Relaxed structures from a DFT study of C on Si's site near the interface of nitrided SiO2 on the polar faces of 4H-SiC

They can include metastable forms and reference structures, such as a clean host or a free molecule. Learned potentials proposed many of the starting structures, and made any amorphous part.

A periodic cell (C84H3N13O62Si121, charge -2), relaxed in HSE06:
283
Lattice="11.0972 0 0 -0.4268 11.089 0 -0.4669 -0.38 26.8402" pbc="T T T"
C 10.095 2.803 0.675
C 3.306 7.227 0.724
C 0.218 7.842 0.704
C 7.98 0.525 0.815
C 2.075 1.974 0.752
C 6.36 6.461 0.774
C 1.209 4.967 0.861
N 10.564 10.868 0.922
N 5.018 1.281 0.971
N 7.116 3.505 1.01
N 4.211 4.197 1.002
N 9.258 5.74 1.038
N 8.388 8.692 0.959
N 5.413 9.476 0.95
N 2.463 10.157 0.976
Si 9.666 1.003 1.285
Si 6.746 1.75 1.35
Si 5.044 7.783 1.334
Si 10.055 9.199 1.312
Si 7.121 9.946 1.347
Si 1.587 0.239 1.367
Si 3.794 2.497 1.4
Si 0.747 3.224 1.371
Si 8.787 4.024 1.386
Si 5.873 4.685 1.423
Si 2.955 5.43 1.414
Si 8.063 6.998 1.443
Si 2.003 8.466 1.361
Si 4.161 10.674 1.394
Si -0.156 6.159 1.481
C 9.72 1.058 3.243
C 5.003 7.693 3.248
C 10.143 9.161 3.239
C 1.596 0.306 3.272
C 6.709 1.789 3.288
C 3.731 2.521 3.295
C 0.744 3.253 3.269
C 8.856 3.996 3.286
C 5.872 4.758 3.309
C 2.89 5.491 3.297
C -0.107 6.209 3.339
C 7.995 6.972 3.321
C 2.002 8.425 3.263
C 7.133 9.909 3.284
C 4.153 10.658 3.29
Si 6.296 0.067 3.901
Si 3.302 0.799 3.905
Si 0.31 1.53 3.887
Si 8.422 2.265 3.882
Si 5.449 3.018 3.911
Si 2.455 3.755 3.896
Si 10.557 4.478 3.912
Si 7.579 5.24 3.914
Si 4.595 5.984 3.909
Si 1.602 6.713 3.912
Si 9.704 7.464 3.918
Si 6.711 8.208 3.908
Si 3.723 8.934 3.885
Si 0.734 9.671 3.886
Si 8.849 10.416 3.858
C 6.288 0.077 5.812
C 3.305 0.816 5.807
C 0.323 1.551 5.794
C 8.429 2.289 5.795
C 5.444 3.041 5.81
C 2.454 3.776 5.796
C 10.563 4.506 5.806
C 7.575 5.256 5.81
C 4.591 5.999 5.806
C 1.602 6.731 5.811
C 9.704 7.476 5.812
C 6.707 8.207 5.815
C 3.725 8.943 5.799
C 0.743 9.679 5.793
C 8.855 10.419 5.778
Si 1.598 0.316 6.401
Si 9.708 1.053 6.389
Si 6.722 1.804 6.412
Si 3.74 2.548 6.406
Si 0.75 3.278 6.404
Si 8.849 4.02 6.4
Si 5.867 4.766 6.42
Si 2.888 5.503 6.41
Si -0.113 6.243 6.405
Si 7.995 6.983 6.423
Si 5.005 7.72 6.427
Si 2.021 8.456 6.425
Si 10.133 9.201 6.415
Si 7.144 9.937 6.409
Si 4.156 10.673 6.418
C 1.602 0.322 8.29
C 9.708 1.061 8.279
C 6.722 1.821 8.312
C 3.747 2.564 8.295
C 0.754 3.296 8.297
C 8.846 4.047 8.282
C 5.865 4.783 8.317
C 2.893 5.52 8.299
C -0.116 6.265 8.292
C 8 6.999 8.323
C 5.004 7.733 8.325
C 2.02 8.467 8.332
C 10.137 9.215 8.317
C 7.144 9.95 8.312
C 4.153 10.684 8.323
Si 8.003 0.59 8.926
Si 5.012 1.328 8.933
Si 2.051 2.039 8.884
Si 10.111 2.798 8.858
Si 7.149 3.554 8.927
Si 4.16 4.29 8.943
Si 1.18 5.057 8.887
Si 9.287 5.765 8.93
Si 6.29 6.509 8.944
Si 8.43 8.732 8.939
Si 5.436 9.456 8.944
Si -0.526 10.943 8.931
Si 3.301 7.238 8.959
Si 0.308 7.979 8.952
Si 2.445 10.194 8.956
C 10.104 2.812 10.71
C -0.089 -0.124 10.839
C 8.005 0.61 10.827
C 5.007 1.342 10.833
C 2.063 2.042 10.751
C 7.157 3.576 10.823
C 1.182 5.086 10.753
C 9.292 5.78 10.836
C 6.295 6.526 10.843
C 8.434 8.757 10.838
C 5.43 9.462 10.847
C 4.164 4.309 10.858
C 3.294 7.246 10.871
C 0.297 7.991 10.868
C 2.439 10.201 10.874
Si 0.75 3.311 11.137
Si 9.729 1.121 11.419
Si 6.715 1.853 11.425
Si 8.884 4.045 11.423
Si 8.011 7.028 11.436
Si 7.136 9.98 11.446
Si 1.607 0.371 11.501
Si 3.723 2.582 11.455
Si 5.886 4.804 11.467
Si 2.858 5.52 11.492
Si -0.102 6.255 11.495
Si 5.002 7.735 11.487
Si 1.999 8.471 11.496
Si 10.139 9.258 11.475
Si 4.157 10.703 11.459
C 0.753 3.32 12.864
C 9.748 1.162 13.312
C 6.7 1.882 13.293
C 8.923 4.048 13.337
C 8.023 7.056 13.306
C 7.126 10.004 13.334
C 3.71 2.613 13.365
C 5.931 4.835 13.378
C 2.837 5.497 13.436
C 4.984 7.723 13.407
C 1.98 8.473 13.388
C 10.137 9.305 13.388
C 4.154 10.702 13.354
C 1.611 0.41 13.493
C -0.11 6.243 13.459
Si 6.273 0.163 13.936
Si 0.374 1.832 13.884
Si 8.429 2.357 13.882
Si 2.227 3.729 13.882
Si -0.358 4.373 13.888
Si 7.691 5.328 13.92
Si 3.694 8.975 13.94
Si 8.824 10.548 13.922
Si 3.357 0.89 13.99
Si 5.448 3.141 13.979
Si 4.574 5.969 14.024
Si 9.701 7.583 13.973
Si 6.717 8.26 13.961
Si 1.581 6.727 14.118
Si 0.739 9.74 14.086
C 0.74 3.294 15.178
H 6.727 8.259 15.441
O 8.429 2.213 15.515
O 7.999 5.448 15.534
O 3.674 0.998 15.605
O 3.489 8.936 15.562
O 8.577 10.747 15.552
N 6.33 0.447 15.677
N 5.424 3.159 15.742
O 4.588 5.736 15.662
N 9.538 7.799 15.687
N 0.754 9.45 15.841
N 1.631 6.806 15.906
Si 7.963 0.785 16.141
Si 5.084 1.515 16.263
H 0.721 3.271 16.266
Si 2.146 8.447 16.34
Si 8.983 6.357 16.447
Si 5 4.565 16.717
Si -0.612 8.823 16.734
O 10.345 5.501 16.803
Si 0.614 6.304 17.257
O 8.04 0.94 17.703
O 3.798 3.959 17.659
O 8.124 6.864 17.683
O 5.99 5.331 17.787
O 0.072 7.759 17.757
O 4.862 1.578 17.859
O 2.656 8.437 17.859
O 9.749 9.728 17.867
Si 6.798 6.536 18.537
Si 3.907 2.656 18.637
O 1.179 5.713 18.675
O 5.958 7.902 18.769
O 0.202 0.702 18.889
O 2.476 1.981 18.948
O 5.931 10.575 19.141
Si 7.59 0.535 19.183
O 1.987 10.422 19.323
Si 9.91 10.531 19.27
Si 2.517 8.9 19.398
Si 1.673 0.745 19.589
O 8.872 -0.199 19.809
Si 5.579 9.118 19.79
O 7.404 1.938 19.932
O 4.617 3.075 19.99
O 7.423 6.148 19.957
Si 0.759 6.409 20.14
O 10.209 6.413 20.144
O 3.992 8.956 20.069
O 1.534 7.86 20.162
O 8.849 4.164 20.57
O -0.545 9.903 20.644
Si 8.815 5.78 20.704
Si 7.892 2.969 21.091
O 6.449 9.076 21.147
O 1.418 0.841 21.186
Si 5.064 2.769 21.506
O 1.228 5.621 21.469
O 5.231 1.158 21.75
O 6.5 3.504 21.708
Si 0.485 -0.305 21.897
O 8.792 2.225 22.166
O 8.61 6.325 22.191
O 3.941 3.321 22.476
Si 6.704 9.616 22.666
O 10.516 0.427 22.837
O 8.03 -0.151 22.874
O 0.911 9.828 22.874
Si 1.434 5.596 23.112
Si 4.988 0.42 23.188
Si 9.07 1.038 23.2
O 5.26 10.055 23.227
O 3.422 0.158 23.343
O 7.434 8.411 23.412
Si 7.789 6.84 23.471
O 2.349 6.883 23.501
O 2.068 4.249 23.648
O 6.436 5.989 23.637
O -0.007 5.858 23.819
Si 3.595 3.564 24.096
Si 1.901 10.326 24.065
O 5.6 1.363 24.349
C 5.378 2.734 24.556
O 9.022 1.709 24.674
O 4.166 4.984 24.722
O 8.742 6.663 24.738
Si 5.36 6.023 24.839
O 4.627 7.487 24.759
Si 3.018 7.551 24.802
O 2.556 9.091 24.831
O 6.324 3.345 24.966
O 1.557 0.153 25.139
O 2.889 2.46 25.137
Si 10.109 5.911 25.098
O 0.286 2.43 25.268
O 9.709 4.345 25.406
Si 1.627 1.672 25.714
Si 9.847 2.732 25.653
O 6.188 6.002 26.226
O 2.536 6.794 26.161
O -0.283 6.964 26.171
H 0.776 4.613 26.609

A periodic cell (C167H6N26O124Si243, charge +2), relaxed in HSE06:
566
Lattice="10.6704 11.089 0 -11.524 11.089 0 -0.4669 -0.38 26.8402" pbc="T T T"
C 7.561 11.772 0.557
C 3.287 7.274 0.711
C 0.202 7.926 0.702
C -3.566 11.732 0.743
C -9.497 13.137 0.74
C 1.597 13.132 0.725
C 2.854 18.372 0.703
C -0.237 19.001 0.696
C -0.97 2.922 0.823
C -4.775 6.505 0.77
C -1.439 13.975 0.785
C -5.19 17.584 0.765
C 1.21 5.043 0.891
N -2.736 8.76 0.936
N 8.368 8.766 0.909
N -5.699 9.537 0.921
N 5.402 9.548 0.892
N -0.557 10.944 0.916
N 4.574 12.449 0.945
C 0.765 16.123 0.863
N -0.98 22.039 0.918
N -1.855 5.804 1.032
N -8.651 10.229 0.963
N 2.448 10.231 0.962
N -6.521 12.449 0.959
N -4.439 14.659 0.981
N 6.664 14.681 0.99
N -7.337 15.356 0.999
N 3.758 15.355 0.989
N -2.285 16.885 1.024
Si -6.085 7.828 1.331
Si 5.024 7.838 1.31
Si -1.058 9.257 1.333
Si 7.1 9.991 1.277
Si 9.301 12.204 1.33
Si -1.485 20.357 1.314
Si -3.06 7.044 1.435
Si 1.989 8.531 1.356
Si -4.018 9.927 1.375
Si -6.968 10.734 1.406
Si 4.139 10.74 1.389
Si -9.952 11.396 1.385
Si 1.154 11.389 1.382
Si -1.773 12.182 1.36
Si 6.253 12.974 1.369
Si -7.776 13.666 1.399
Si 3.334 13.662 1.389
Si 0.328 14.398 1.428
Si 2.507 16.587 1.429
Si -3.485 18.149 1.425
Si 1.555 19.618 1.353
Si 0.759 3.318 1.454
Si -2.327 4.116 1.457
Si 2.938 5.503 1.452
Si -0.167 6.231 1.494
Si -4.886 12.986 1.453
Si -2.766 15.206 1.457
Si 5.409 15.848 1.452
Si -5.694 15.851 1.458
Si -0.6 17.318 1.493
C -6.115 7.755 3.232
C 4.991 7.758 3.217
C 1.988 8.482 3.246
C -0.977 9.222 3.234
C 7.126 10.015 3.2
C -1.853 12.201 3.241
C 9.254 12.207 3.229
C 1.556 19.57 3.245
C -1.402 20.311 3.223
C 0.741 3.32 3.314
C -2.271 4.071 3.318
C 2.879 5.551 3.314
C -0.125 6.273 3.339
C -3.128 7.037 3.304
C -3.98 10.001 3.256
C -6.963 10.718 3.282
C 4.138 10.718 3.268
C -9.95 11.454 3.268
C 1.145 11.452 3.263
C -4.827 12.932 3.304
C 6.279 12.93 3.256
C -7.816 13.667 3.286
C 3.279 13.665 3.273
C 0.302 14.403 3.29
C -2.699 15.155 3.313
C -5.671 15.9 3.319
C 5.421 15.903 3.315
C 2.443 16.639 3.296
C -0.555 17.358 3.335
C -3.55 18.129 3.293
Si 0.295 1.591 3.903
Si 2.446 3.818 3.935
Si -0.556 4.546 3.942
Si -3.548 5.308 3.941
Si 4.579 6.052 3.923
Si 1.586 6.773 3.927
Si -1.415 7.519 3.928
Si -4.41 8.265 3.906
Si 6.695 8.286 3.876
Si -7.399 8.989 3.891
Si 3.706 8.992 3.881
Si 0.719 9.722 3.892
Si -2.262 10.462 3.884
Si 8.834 10.473 3.86
Si -5.264 11.209 3.926
Si 5.847 11.216 3.893
Si -8.246 11.946 3.918
Si 2.857 11.944 3.907
Si -0.13 12.677 3.904
Si -3.123 13.428 3.923
Si 7.976 13.425 3.905
Si -6.112 14.173 3.938
Si 4.996 14.164 3.911
Si 2.018 14.904 3.917
Si -0.984 15.635 3.937
Si -3.973 16.405 3.939
Si 4.145 17.132 3.922
Si 1.156 17.861 3.922
Si -1.84 18.615 3.921
Si 0.288 20.814 3.89
C 0.297 1.597 5.79
C 2.444 3.826 5.812
C -0.552 4.558 5.815
C -3.545 5.312 5.816
C 4.579 6.054 5.805
C 1.585 6.782 5.811
C -1.414 7.526 5.808
C -4.409 8.267 5.798
C 6.693 8.273 5.779
C -7.392 8.994 5.791
C 3.708 8.994 5.783
C 0.724 9.726 5.784
C -2.264 10.468 5.777
C 8.834 10.469 5.762
C -5.255 11.215 5.812
C 5.846 11.217 5.79
C -8.238 11.954 5.806
C 2.859 11.952 5.795
C -0.13 12.686 5.787
C -3.115 13.429 5.804
C 7.982 13.428 5.793
C -6.097 14.176 5.814
C 5.001 14.172 5.795
C 2.013 14.913 5.798
C -0.98 15.646 5.811
C -3.969 16.403 5.814
C 4.146 17.139 5.804
C 1.156 17.87 5.807
C -1.839 18.617 5.802
C 0.297 20.815 5.784
Si 0.733 3.325 6.419
Si -2.267 4.072 6.415
Si 2.874 5.555 6.426
Si -0.13 6.293 6.42
Si -3.122 7.035 6.434
Si -6.111 7.77 6.434
Si 4.993 7.776 6.426
Si 2.007 8.504 6.431
Si -0.98 9.246 6.425
Si -3.973 9.985 6.426
Si 7.127 9.99 6.412
Si -6.964 10.719 6.433
Si 4.139 10.72 6.419
Si -9.947 11.449 6.411
Si 1.154 11.449 6.406
Si -1.836 12.188 6.409
Si 9.26 12.188 6.402
Si -4.822 12.94 6.436
Si 6.277 12.938 6.422
Si -7.802 13.681 6.429
Si 3.297 13.68 6.415
Si 0.306 14.415 6.416
Si -2.694 15.165 6.419
Si -5.674 15.907 6.436
Si 5.42 15.901 6.43
Si 2.443 16.641 6.422
Si -0.558 17.384 6.417
Si -3.547 18.131 6.426
Si 1.575 19.593 6.434
Si -1.409 20.338 6.42
C -1.407 1.098 8.278
C 0.737 3.331 8.297
C -2.27 4.083 8.283
C -5.251 4.816 8.315
C 2.879 5.559 8.301
C -0.133 6.303 8.291
C -3.116 7.039 8.32
C -6.108 7.772 8.32
C 4.993 7.774 8.314
C -9.093 8.506 8.329
C 2.007 8.507 8.325
C -0.977 9.255 8.313
C -3.971 9.989 8.313
C 7.127 9.99 8.303
C -6.96 10.722 8.324
C 4.139 10.723 8.313
C -9.939 11.448 8.288
C 1.158 11.449 8.283
C -1.834 12.188 8.282
C -4.818 12.947 8.319
C 6.279 12.947 8.309
C -7.791 13.688 8.302
C 3.305 13.689 8.291
C 0.31 14.421 8.294
C -2.697 15.174 8.286
C -5.675 15.908 8.32
C 2.45 16.646 8.297
C -0.561 17.393 8.291
C -3.542 18.13 8.316
C -1.405 20.345 8.31
Si -1.004 2.833 8.868
Si -3.966 3.588 8.936
Si 1.165 5.092 8.892
Si -1.829 5.799 8.935
Si -4.826 6.541 8.948
Si -2.684 8.767 8.944
Si 5.422 9.493 8.947
Si -11.639 10.98 8.939
Si -0.54 10.979 8.937
Si -3.537 11.714 8.94
Si 7.56 11.714 8.934
Si -6.527 12.451 8.95
Si 4.57 12.452 8.938
Si -9.489 13.162 8.894
Si 1.609 13.163 8.888
Si -1.43 13.924 8.868
Si -4.392 14.679 8.943
Si 0.737 16.182 8.892
Si -2.255 16.891 8.936
Si -5.25 17.635 8.947
Si -3.111 19.859 8.941
Si -7.811 7.274 8.963
Si 3.289 7.277 8.96
Si 0.295 8.015 8.952
Si -5.679 9.49 8.954
Si -8.668 10.231 8.965
Si 2.432 10.232 8.957
Si -7.379 15.413 8.954
Si 3.716 15.412 8.95
Si -0.135 19.107 8.956
C -1.009 2.837 10.714
C 1.622 13.156 10.748
C -1.435 13.927 10.714
C -3.956 3.599 10.827
C 1.167 5.109 10.751
C -1.824 5.802 10.832
C -4.82 6.547 10.84
C -2.679 8.781 10.834
C 5.418 9.487 10.845
C -11.627 10.993 10.842
C -0.53 10.992 10.839
C -3.532 11.724 10.834
C 7.565 11.724 10.828
C -6.527 12.456 10.844
C 4.568 12.457 10.831
C -9.473 13.156 10.753
C -4.382 14.687 10.834
C 0.742 16.199 10.751
C -2.248 16.891 10.836
C -5.245 17.638 10.84
C -3.105 19.87 10.833
C -7.816 7.27 10.867
C 3.282 7.273 10.865
C 0.284 8.015 10.856
C -5.681 9.485 10.851
C -8.669 10.229 10.876
C 2.427 10.23 10.867
C -7.374 15.42 10.859
C 3.722 15.419 10.857
C -0.144 19.107 10.863
Si 0.735 3.336 11.143
Si 0.31 14.425 11.142
Si -1.384 1.146 11.432
Si -2.23 4.066 11.433
Si -3.104 7.049 11.433
Si -3.976 10.001 11.45
Si -1.809 12.236 11.427
Si -4.819 12.964 11.444
Si 6.276 12.964 11.434
Si -2.654 15.156 11.437
Si -3.529 18.141 11.435
Si -5.229 4.824 11.473
Si 2.845 5.543 11.488
Si -0.122 6.276 11.484
Si -6.11 7.753 11.493
Si 4.989 7.758 11.489
Si -9.11 8.496 11.491
Si 1.986 8.498 11.485
Si -0.97 9.278 11.464
Si 7.124 10.003 11.45
Si -6.952 10.728 11.469
Si 4.144 10.73 11.46
Si -9.929 11.487 11.509
Si 1.169 11.486 11.502
Si -7.816 13.694 11.466
Si 3.281 13.691 11.46
Si -5.655 15.916 11.473
Si 2.42 16.631 11.492
Si -0.543 17.367 11.489
Si -1.401 20.372 11.475
C 0.739 3.335 12.866
C 0.314 14.424 12.865
C -1.363 1.178 13.327
C -3.094 7.068 13.297
C -3.979 10.016 13.337
C 7.118 10.016 13.336
C -1.787 12.265 13.322
C -4.831 12.981 13.319
C 6.262 12.98 13.301
C -3.517 18.156 13.299
C -2.191 4.059 13.351
C -5.186 4.841 13.385
C 2.825 5.511 13.424
C -0.134 6.257 13.436
C -6.125 7.729 13.412
C 4.972 7.735 13.408
C -9.125 8.49 13.377
C 1.966 8.492 13.374
C -0.97 9.312 13.369
C -6.948 10.719 13.365
C 4.144 10.72 13.351
C -7.828 13.714 13.376
C 3.267 13.709 13.368
C -2.614 15.145 13.357
C -5.612 15.934 13.383
C 2.402 16.597 13.432
C -0.548 17.346 13.444
C -1.403 20.409 13.383
C -9.921 11.516 13.501
C 1.173 11.514 13.496
Si 0.362 1.849 13.891
Si -2.684 2.367 13.909
Si 2.212 3.746 13.882
Si -0.373 4.388 13.889
Si -3.429 5.341 13.916
Si -7.41 8.987 13.931
Si 3.685 8.994 13.921
Si -2.272 10.549 13.899
Si 8.812 10.562 13.936
Si -5.254 11.257 13.949
Si 5.84 11.258 13.938
Si -0.06 12.937 13.886
Si -3.102 13.453 13.916
Si 1.79 14.832 13.881
Si -0.793 15.479 13.891
Si -3.854 16.43 13.917
Si -6.538 5.971 14.046
Si 4.556 5.979 14.033
Si -1.418 7.594 13.951
Si -4.394 8.27 13.962
Si 6.705 8.273 13.963
Si -8.175 11.991 14.009
Si 2.92 11.988 14.006
Si -6.092 14.236 13.981
Si 5.003 14.227 13.975
Si -1.837 18.68 13.951
Si 1.557 6.736 14.065
Si -10.372 9.753 14.069
Si 0.721 9.757 14.068
Si 1.145 17.828 14.088
C 0.733 3.313 15.18
C 0.31 14.398 15.179
H -4.382 8.271 15.443
H 6.716 8.268 15.443
O -2.692 2.21 15.547
O -3.143 5.481 15.533
O 3.47 8.964 15.543
O -2.483 10.705 15.543
O -3.566 16.549 15.535
O -7.609 8.944 15.554
O 8.57 10.751 15.571
O -7.833 12.084 15.63
O 3.24 12.077 15.629
O -3.086 13.265 15.564
O 4.565 5.715 15.675
N -1.601 7.814 15.671
N -5.173 11.516 15.714
N 5.899 11.516 15.681
N -6.106 14.231 15.748
N 4.967 14.215 15.737
O 4.144 16.788 15.689
N -2.003 18.876 15.665
N 1.59 6.808 15.839
N 0.724 9.457 15.834
N 0.315 20.533 15.818
N 1.206 17.895 15.874
Si -3.527 11.812 16.139
Si 7.522 11.864 16.174
H 0.715 3.288 16.267
Si 2.122 8.428 16.261
Si -8.965 8.451 16.295
Si -6.422 12.596 16.279
Si 4.663 12.576 16.273
H 0.295 14.373 16.267
Si -2.121 6.354 16.425
Si -2.544 17.433 16.423
O -0.757 5.483 16.713
Si -0.644 8.819 16.702
Si -6.502 15.633 16.71
Si 4.615 15.607 16.713
O -1.18 16.561 16.735
Si -1.042 19.883 16.692
Si 0.588 6.3 17.173
Si 0.178 17.37 17.186
O -4.948 5.197 17.7
O -2.878 6.821 17.749
O 0.006 7.736 17.731
O -3.341 11.787 17.733
O -5.444 16.335 17.745
O -3.342 17.914 17.715
O -0.371 18.809 17.726
O 2.627 8.27 17.774
O -8.483 8.473 17.823
O 7.542 12.002 17.751
O -7.633 15.058 17.762
O 3.539 15.056 17.837
O -1.766 20.772 17.834
O -1.37 9.749 17.895
O 4.543 12.641 17.893
O -6.582 12.661 17.903
Si -4.2 6.35 18.528
Si -4.712 17.575 18.481
O 1.139 5.699 18.6
O 5.883 7.808 18.601
O 0.71 16.785 18.631
Si -7.582 13.718 18.668
Si 3.626 13.702 18.723
O 0.264 0.656 18.767
O -5.119 7.674 18.753
O -9.049 13.087 18.819
O 2.134 13.082 18.834
O -0.179 11.877 18.906
O 1.925 10.365 19.028
Si 2.45 8.841 19.247
Si 10.01 10.483 19.209
Si -1.029 10.551 19.222
Si 7.224 11.525 19.245
Si -3.942 11.556 19.167
O -4.955 10.336 19.301
O 6.017 10.442 19.28
Si -8.606 8.912 19.351
O -9.006 10.475 19.383
Si 1.377 11.826 19.424
Si -9.826 11.87 19.501
Si 5.494 8.956 19.68
Si -5.532 8.854 19.759
O 8.573 10.847 19.778
O -4.28 12.975 19.81
O -3.635 5.805 19.93
O 3.898 8.947 19.934
Si 0.681 6.41 20.018
O -7.113 8.866 19.994
O -2.47 11.128 20.041
O -4.159 17.195 19.951
Si 0.243 17.549 20.022
O -0.954 6.253 20.135
O 1.433 7.876 20.072
O 7.032 12.866 20.117
O -1.408 17.48 20.096
O 1.051 18.976 20.101
O 4.182 13.863 20.223
O -7.06 13.974 20.17
O -0.364 9.836 20.531
O -2.729 15.143 20.475
Si -2.764 16.779 20.648
O -0.769 20.972 20.564
Si -2.277 5.534 20.765
O -2.143 3.915 20.91
Si -3.736 14 20.967
O 6.166 8.544 21.079
O 1.316 11.824 21.054
O -10.132 12.072 21.094
O -4.804 8.582 21.172
Si -3.152 2.717 21.348
O 1.195 5.706 21.386
O 0.68 16.806 21.4
Si -6.478 13.757 21.639
Si 0.371 10.705 21.74
Si 4.721 13.682 21.734
O -5.056 14.547 21.707
Si -10.842 10.781 21.806
Si -2.386 11.519 21.776
O -2.896 13.01 21.946
O 6.131 14.464 21.89
O -6.127 12.183 21.955
O -2.533 6.18 22.217
O 7.666 10.397 22.161
O 5.042 12.146 22.157
O -2.946 17.094 22.213
O -3.349 10.439 22.39
O -0.923 11.443 22.383
O -2.433 1.825 22.494
Si 6.626 9.211 22.456
Si -4.411 9.23 22.574
O -9.686 10.106 22.737
O -0.522 0.075 22.791
O -7.502 14.173 22.789
O 3.591 14.177 22.76
O 1.194 9.917 22.857
Si 1.297 5.786 22.99
Si 8.579 11.413 23.006
Si 0.827 16.864 23.002
O 7.344 8.095 23.326
O 5.371 9.809 23.27
O -5.66 9.936 23.301
Si -6.169 11.44 23.379
O 1.855 4.363 23.475
Si -3.357 6.584 23.52
O 2.344 6.916 23.465
O -3.763 8.144 23.506
Si 4.883 11.315 23.537
O 1.453 15.462 23.465
Si -3.797 17.644 23.455
O 1.804 18.054 23.476
O -4.683 5.682 23.692
O -5.128 16.749 23.677
O -0.084 6.098 23.756
O 3.31 11.277 23.84
O -0.557 17.07 23.795
Si 3.183 3.673 24.038
O -7.638 11.425 23.968
Si 2.774 14.745 24.015
Si -8.946 10.458 24.139
Si 2.056 10.347 24.183
O -5.027 12.353 24.279
O -6.535 7.294 24.574
O 8.206 11.098 24.567
O 4.597 7.312 24.683
O 4.193 4.688 24.773
Si -5.817 5.86 24.822
Si 5.298 5.86 24.836
O -2.441 6.514 24.822
Si 3.002 7.508 24.806
Si -8.113 7.558 24.765
O -8.429 9.123 24.849
O 5.719 11.948 24.789
O 3.769 15.759 24.781
O -2.911 17.61 24.788
O 2.575 9.042 24.936
O 2.202 13.633 25.047
Si -0.954 6.027 25.12
O 1.107 11.214 25.144
O -9.924 11.264 25.119
O -3.185 13.149 25.13
O -8.888 13.67 25.09
Si -1.461 17.06 25.128
O -0.048 2.144 25.238
C -4.142 12.312 25.213
O -0.472 13.2 25.206
O -2.817 2.351 25.366
O -1.723 15.451 25.442
O -1.106 4.451 25.488
Si 7.184 11.939 25.521
Si 1.436 1.673 25.709
Si 1.025 12.731 25.698
Si -1.359 2.893 25.849
Si -1.772 13.9 25.834
O 2.554 6.701 26.143
O -0.292 7.128 26.147
O -4.298 11.391 26.093
O 2.126 17.872 26.127
O -5.027 5.925 26.218
O -5.417 16.939 26.224
O -0.759 18.136 26.156
H 0.784 4.668 26.642
H 0.339 15.764 26.612
